{"formula": "a bilayer of ZrSSe (S-Zr-Se from the bottom) in AbC BaC stacking", "case": "sites lettered from the bottom, anions in capitals", "xc": "rev-vdW-DF2", "remark": "not checked against measurements", "E_VBM − E_vac (top side) [eV]": -6.011, "conduction band edge with respect to the vacuum level above the slab [eV]": -5.452}
{"formula": "bilayer of GaSe-type Ga2SeTe (Te-Ga-Ga-Se from the bottom) on ZrSe2 in AbC BaaB stacking", "case": "sites lettered from the bottom, anions in capitals, strained to a common lattice", "xc": "rev-vdW-DF2", "remark": "not checked against measurements; rough, as the gap is nearly or fully closed", "E_VBM − E_vac (top side) [eV]": -5.297, "conduction band edge with respect to the vacuum level above the slab [eV]": -5.315}
{"formula": "a bilayer of WSiGeN4 (N-Si-N-W-N-Ge-N from the bottom) on WSi2N4 in AbBcBbA CbBaBbC stacking", "case": "sites lettered from the bottom, anions in capitals, strained to a common lattice", "xc": "r2SCAN+rVV10", "remark": "not checked against measurements", "Γ-point valence band edge referenced to the upper vacuum level [eV]": -5.651, "proportion of the valence-band-edge state localised in layer 1 from the bottom [%]": 52, "proportion of the valence-band-edge state localised in layer 2 from the bottom [%]": 48, "vacuum-aligned CBM at K (top-side vacuum reference) [eV]": -3.655, "share of the CBM partial charge density in layer 1 from the bottom [%]": 0.00, "share of the CBM partial charge density in layer 2 from the bottom [%]": 100}
{"formula": "bilayer of α-In2Se3-type Al2Te3 (fourfold side down) in AbBcA BcCaB stacking", "case": "sites lettered from the bottom, anions in capitals", "xc": "LDA", "remark": "not checked against measurements; rough, as the gap is nearly or fully closed", "E_VBM − E_vac (top side) [eV]": -5.695, "conduction band edge with respect to the vacuum level above the slab [eV]": -5.683}
{"formula": "heterobilayer of parallel GaSe-type AlSe stacked on ZrS2 in the AbC AbbA configuration", "case": "sites lettered from the bottom, anions in capitals, strained to a common lattice", "xc": "r2SCAN+rVV10", "remark": "not checked against measurements", "VBM energy at 0.28 of the way from Γ to K, with the vacuum level above the slab set to zero [eV]": -6.040, "proportion of the valence-band-edge state localised in layer 1 from the bottom [%]": 10, "proportion of the valence-band-edge state localised in layer 2 from the bottom [%]": 90, "E_CBM at M w.r.t. the vacuum above the top surface [eV]": -5.157, "share of the CBM partial charge density in layer 1 from the bottom [%]": 99, "share of the CBM partial charge density in layer 2 from the bottom [%]": 1}
{"formula": "single-layer α-In2Se3-structured Al2Se2Te with atomic planes Se/Al/Se/Al/Te from the bottom up", "case": "the polar form is the one with its fourfold metal below, in the reversed form with its fourfold metal above, on the polar form's lattice", "xc": "r2SCAN+rVV10", "remark": "not checked against measurements", "valence band edge relative to the vacuum level above the top surface (at 0.29 of the distance from Γ to M) [eV]": -5.107, "E_CBM at M w.r.t. the vacuum above the top surface [eV]": -2.757}
{"formula": "α-In2Se3-type Al2SSe2 monolayer ordered Se-Al-S-Al-Se upward", "case": "relaxed from a polar start, fourfold metal below and sixfold above", "xc": "r²SCAN", "remark": "not checked against measurements", "E_VBM − E_vac (top side) [eV]": -6.880, "conduction band edge with respect to the vacuum level above the slab [eV]": -4.767}
{"formula": "heterobilayer of HfSSe over HfSe2, stacked AbC AcB, with atomic planes Se, Hf, S from the bottom up in the upper layer", "case": "sites lettered from the bottom, anions in capitals, strained to a common lattice", "xc": "HSE06 on r2SCAN+rVV10 geometries", "remark": "not checked against measurements", "Γ-point valence band edge referenced to the upper vacuum level [eV]": -5.893, "proportion of the valence-band-edge state localised in layer 1 from the bottom [%]": 99, "proportion of the valence-band-edge state localised in layer 2 from the bottom [%]": 1, "E_CBM at M w.r.t. the vacuum above the top surface [eV]": -4.758, "share of the CBM partial charge density in layer 1 from the bottom [%]": 6, "share of the CBM partial charge density in layer 2 from the bottom [%]": 94}